First-principles data

1. interstitial H near the interface of amorphous Al2O3 on amorphous InGaZn4O7, 1.5 Å into the amorphous Al2O3 from interface 2, bonded to 1 O at charge +1, bonded to 2 Al at charge -1: DFT-HSE06 (remark: one site in one model; one charge is only metastable; its depth differs with its charge; this method missed its lab check; includes rebonding) energy of the vertical 0 → +1 charge transition level measured from the valence band edge of amorphous InGaZn4O7 0.45 eV, lattice relaxation energy following the vertical 0 → +1 transition 4.89 eV, ΔQ between the relaxed geometries of charge states +1 and 0 6.1 amu^½ Å
2. a-HfO2/a-InGaZn4O7 interface with a nearby oxygen vacancy, 5.5 Å deep in the a-InGaZn4O7 layer measured from interface 1, bonded to 1 In and 3 Zn: DFT-HSE06 (remark: one site in one model; a metastable level; the glass itself may hold the carrier; not converged with the cell's size; this method missed its lab check; includes rebonding) energy of the vertical +1 → 0 charge transition level measured from the valence band edge of amorphous InGaZn4O7 3.13 eV, lattice relaxation energy following the vertical +1 → 0 transition 0.99 eV, energy of the vertical 0 → +1 charge transition level measured from the valence band edge of amorphous InGaZn4O7 0.63 eV, lattice relaxation energy following the vertical 0 → +1 transition 1.51 eV, ΔQ between the relaxed geometries of charge states +1 and 0 18.6 amu^½ Å